DFT results

rVV10 gives C$_2$N$_2$Te$_3$ (Pnma) a mean electron effective mass of 0.64 m_e.

HSE06 gives Cu$_2$K$_4$AsSb (Amm2) (uniaxially strained by -1% along [100]) a mean electron effective mass of 0.29 m_e.

HSE06 gives Al$_4$Ga$_3$InAs$_8$ (C2) a mean electron effective mass of 0.14 m_e.

HSE06+D3 gives C$_6$H$_6$Ga$_2$F$_2$O$_4$ (P-1) a mean electron effective mass of 1.24 m_e.

vdW-DF predicts that CaBa$_4$Te$_5$ (R-3m) has a mean electron effective mass of 0.33 m_e.

PBEsol gives InGaO$_3$ (P2/m) a mean electron effective mass of 0.23 m_e.

rVV10 predicts that Ta$_2$Se$_5$ (Pmmn) has a mean electron effective mass of 0.62 m_e.

GLLB-SC predicts that Al$_3$Ga$_5$Se$_5$S$_3$ (P3m1) (at 4.5 GPa) (remark: doubtful) has a mean electron effective mass of 0.56 m_e.

r²SCAN+D3(BJ)+SOC predicts that ScRbS$_2$ (P6$_3$/mmc) has a mean electron effective mass of 0.68 m_e.

HSE06 predicts that alpha-TeO$_2$ (P4$_1$2$_1$2) ((001) biaxial strain, ε$_∥$ = +3%, ε$_⊥$ = 0) has a mean electron effective mass of 0.87 m_e.

r²SCAN+D3(BJ) gives Pt$_2$ZrSe$_6$ (P-31m) a mean electron effective mass of 0.79 m_e.

rSCAN gives MgHgTe2 (Pmn21) (+0.75% uniaxial strain along [010]) a mean electron effective mass of 0.10 m_e.